Computed values

Calculations on ScAlO3 (C2/m, No. 12) with PBE yield a minimum atomic pair distance r_min of 1.777 Å.
Calculations on Fe2Ni3 (C2/m, No. 12) with LDA yield a minimum atomic pair distance r_min of 2.420 Å.
With r2SCAN, we obtain for YCN (C2/m, No. 12) a minimum atomic pair distance r_min of 1.251 Å.
With PBEsol, we obtain for ZrVSe4 (Pc, No. 7) a minimum atomic pair distance r_min of 2.402 Å.
With PBEsol, we obtain for Al3PAs2 (Cc, No. 9) a minimum atomic pair distance r_min of 2.376 Å.
Calculations on SnGe4Se2Te3 (Cm, No. 8) with PBEsol yield a minimum atomic pair distance r_min of 2.618 Å.
Calculations on Ag2CuAl (Cm) with r2SCAN yield a minimum atomic pair distance r_min of 2.518 Å.
With PBE, we obtain for Ti2GeSi3 (C2, No. 5) a minimum atomic pair distance r_min of 2.558 Å.
With r2SCAN, we obtain for KSb2 (C2/m, No. 12) a minimum atomic pair distance r_min of 2.848 Å.
With PBEsol, we obtain for AlAsN2O (Cc, No. 9) a minimum atomic pair distance r_min of 1.700 Å.
With PBE, we obtain for CoPtNiAl3 (C2/m, No. 12) a minimum atomic pair distance r_min of 2.474 Å.
With PBEsol, we obtain for vaesite (NiS2) (remark: doubtful) a minimum atomic pair distance r_min of 2.098 Å.